Computed values

Crystal & Symmetry & Theory & Shear modulus [GPa] & Young's modulus [GPa] \\
\hline
orthorhombic Sn$_{6}$CoSc$_{2}$ & Cmmm, orthorhombic & r²SCAN & 44 & 109 \\
triclinic In$_{3}$AsSe$_{6}$ & P-1, triclinic & r²SCAN & 7 & 20 \\
orthorhombic OsPb$_{31}$Se$_{32}$ & Fmm2, orthorhombic & r2SCAN+rVV10 & 26 & 67 \\
orthorhombic AlNiNb & Amm2, orthorhombic & r²SCAN & 106 & 264 \\